1. MgGeN2 (magnesium germanium nitride) (space group P3m1, #156), Li_i× center, under -2.25% of biaxial strain in the (0001) plane (on the ordered crystal's own axes), 36-atom cell: GGA-PBEsol displacement d_max of the most displaced host atom 0.202 angstrom
2. face-centered cubic palladium, Pd_i× center, 27-atom cell: GGA-PBEsol displacement d_max of the most displaced host atom 0.365 angstrom
3. M'-yttrium tantalate (space group P2/c, #13), Ta_i× center, 24-atom cell: GGA-PBEsol displacement d_max of the most displaced host atom 0.264 angstrom
4. GaAl4As4Sb (space group R3m, #160), Ga_i× center, 40-atom cell: GGA-PBEsol displacement d_max of the most displaced host atom 0.143 angstrom
5. TlBiS2 (thallium bismuth sulfide) (space group R-3m, #166), S_i× center, under +1.5% of biaxial strain in the (0001) plane, 28-atom cell: GGA-PBE displacement d_max of the most displaced host atom 0.755 angstrom
6. LiBr (lithium bromide) (space group I4/mmm, #139), H_i× center, under +2% of biaxial strain in the (001) plane, 32-atom cell: GGA-PBE displacement d_max of the most displaced host atom 0.149 angstrom
7. CuPt-ordered In2PAs (space group R3m, #160), As_i× center, 28-atom cell: GGA-PBEsol displacement d_max of the most displaced host atom 1.060 angstrom
8. PdTaNbS6 (space group Cm, #8), Ta_i× center, 27-atom cell: r2SCAN+D3(BJ) displacement d_max of the most displaced host atom 0.159 angstrom
9. β-tin Si (space group I41/amd), neutral Si interstitial, 32-atom cell: GGA-PBEsol displacement d_max of the most displaced host atom 0.551 angstrom
10. In3Ga2PAs4 (space group Cm, #8), In_i× center, 30-atom cell: GGA-PBEsol displacement d_max of the most displaced host atom 2.686 angstrom
11. C15 HfZn2, H_i× center, 24-atom cell: GGA-PBE displacement d_max of the most displaced host atom 0.106 angstrom
12. Al3GaO6 (space group R3, #146), H_i× center, 40-atom cell: GGA-PBE displacement d_max of the most displaced host atom 0.340 angstrom
13. Hf3ZrO8 (space group P2/m, #10), Li_i× center, 24-atom cell: GGA-PBEsol displacement d_max of the most displaced host atom 0.302 angstrom
14. TlCl (thallium chloride) (space group Fm-3m, #225), Cl_i× center, 32-atom cell: GGA-PBE displacement d_max of the most displaced host atom 0.580 angstrom
15. In3AlO6 (space group R3, #146), O_i× center, 40-atom cell: GGA-PBE displacement d_max of the most displaced host atom 0.853 angstrom
16. RbBr (rubidium bromide) (space group P4/mmm, #123), Rb_i× center, under +1% of biaxial strain in the (001) plane, 32-atom cell: DFT-LDA displacement d_max of the most displaced host atom 1.057 angstrom
17. rock-salt yttrium nitride (space group Fm-3m, #225), Cu_i× center, 32-atom cell: GGA-PBE displacement d_max of the most displaced host atom 0.292 angstrom
18. WC-type niobium nitride, N_i× center, 36-atom cell: GGA-PBE displacement d_max of the most displaced host atom 0.628 angstrom
19. rock-salt CdS (space group Fm-3m), neutral Cd interstitial, 32-atom cell: r²SCAN displacement d_max of the most displaced host atom 0.479 angstrom
20. TeSe (space group P3221, #154), Cu_i× center, 24-atom cell: PBE+D3(BJ) displacement d_max of the most displaced host atom 0.324 angstrom
21. tetragonal cesium bifluoride, Cu_i× center, 32-atom cell: GGA-PBEsol displacement d_max of the most displaced host atom 1.399 angstrom
22. inverse spinel Cd2SnO4 (space group Imma), neutral Cd interstitial, 28-atom cell: GGA-PBEsol displacement d_max of the most displaced host atom 2.007 angstrom
23. tetragonal WO3 (space group P4/ncc), neutral W interstitial, 32-atom cell: GGA-PBEsol displacement d_max of the most displaced host atom 0.454 angstrom
24. wurtzite MgO (space group P63mc), neutral H interstitial, 36-atom cell: GGA-PBEsol displacement d_max of the most displaced host atom 0.793 angstrom
25. Sb4Te5Se (space group P1, #1), Te_i× center, 30-atom cell: GGA-PBEsol displacement d_max of the most displaced host atom 1.415 angstrom
26. GeSiN2O (space group Cm, #8), Cu_i× center, 30-atom cell: GGA-PBE displacement d_max of the most displaced host atom 0.193 angstrom
27. In5Ga2AlSb8 (space group Amm2, #38), Li_i× center, 32-atom cell: r²SCAN displacement d_max of the most displaced host atom 0.076 angstrom
28. AgInI4 (space group P2/m, #10), H_i× center, 24-atom cell: PBE+D3(BJ) displacement d_max of the most displaced host atom 0.550 angstrom
29. Zr3HfO8 (space group Amm2, #38), v_O× center (site 3 of 6), 24-atom cell: GGA-PBEsol displacement d_max of the most displaced host atom 0.083 angstrom
30. LiFeAs (space group P4/nmm), neutral H interstitial, 24-atom cell: GGA-PBE (remark: doubtful) displacement d_max of the most displaced host atom 0.309 angstrom
31. RhPb2 (space group I4/mcm, #140), O_i× center, 24-atom cell: GGA-PBE displacement d_max of the most displaced host atom 0.230 angstrom
32. RuIrBr6 (space group P-31m, #162), Br_i× center, 24-atom cell: r2SCAN+D3(BJ) displacement d_max of the most displaced host atom 1.998 angstrom